At the HSE06+SOC level, In0.5Ga0.5As0.9375Sb0.0625/GaAs0.625Sb0.375 on InP(001) shows a conduction-band edge of the second layer above that of the first layer of 0.338 eV, a valence-band edge of the first layer above that of the second layer of -0.263 eV, a calculated E_g(first layer) of 0.562 eV and a calculated E_g(second layer) of 0.637 eV.